Calculated properties

crystal; case; method; remark; stable charge state q for E_F anywhere in the In0.5Ga0.5As band gap [e]
Ga on Al's site near the interface of Al2O3 on cation-terminated In0.5Ga0.5As(001); 6.0 Å into the amorphous Al2O3 from interface 2, the lower cation-terminated (001) face of In0.5Ga0.5As against Al2O3, at a site bonded to 5 O; HSE; "one site in one model; shallow levels aren't counted"; 0.00